First-principles data

When Y single atom on defective free-standing graphene with one C vacancy (adatom at its binding site) is calculated with r²SCAN+rVV10 (remark: the spin state depends on the k-mesh), the m_Hirshfeld(Y) is 0.00 Bohr magnetons and the total magnetisation is 0 Bohr magnetons.